First-principles data

crystal  space group  case  method  remark  Arrhenius activation energy of the a-axis net-transport diffusion coefficient (not the tracer one) of Ti at 300 °C [eV]  log10 of the mass-transport (non-tracer) diffusion coefficient of Ti along the a axis in cm²/s at 100 °C  log10 of the mass-transport (non-tracer) diffusion coefficient of Ti along the a axis in cm²/s at 300 °C  log10 of the mass-transport (non-tracer) diffusion coefficient of Ti along the a axis in cm²/s at 400 °C
titanium disilicide  Fddd  stoichiometric crystal, with a the shortest axis and c the longest  RPBE + transition-state theory with r²SCAN vibrations  the same calculation in r2SCAN missed its lab check on diffusion in compounds; leaves out a mechanism that could be faster; a lower path may exist  4.72  -63.0  -40.8  -34.7